Simulation summary

| compound | case | method | remark | total electron-impact ionization cross section at 8 eV [Å²] | total electron-impact ionization cross section at 10 eV [Å²] | total electron-impact ionization cross section at 12 eV [Å²] | total electron-impact ionization cross section at 15 eV [Å²] | total electron-impact ionization cross section at 20 eV [Å²] | total electron-impact ionization cross section at 30 eV [Å²] |
|---|---|---|---|---|---|---|---|---|---|
| gaseous La(allyl)3 | name: tris(allyl)lanthanum | binary-encounter-Bethe (BEB) theory on G0W0 levels//ωB97X-D3(BJ) | not checked against measurements | 0.396 | 2.12 | 4.00 | 7.80 | 14.6 | 24.0 |
| gaseous Zr(NMe2)(OH)2 | name: (dimethylamido)dihydroxozirconium | binary-encounter-Bethe (BEB) theory on G0W0 levels//ωB97X-D3(BJ) | not checked against measurements | 0.527 | 1.25 | 2.11 | 4.17 | 8.04 | 13.3 |